First-principles data

A surface Hf atom (bonded to 7 O, and to S of the adsorbate; 1.5 Å below the adsorbate-free surface's top heavy atom) beside reacted MeSH (split into CH3S (on Hf) and H (on O)) on clean (-111)-oriented monoclinic HfO2 surface (adsorption density 0.76 nm⁻²) was studied in HSE06 ΔSCF on r2SCAN+rVV10 geometries (remark: its lab check passed, but had no case like this; its calibration, in a metal, may not carry over; other products may be lower; less sure for a transition metal in a compound), where its Hf 4f7/2 binding energy (referenced to the vacuum level of the adsorbate-free surface, calibrated to one measured line) equals 21.64 eV.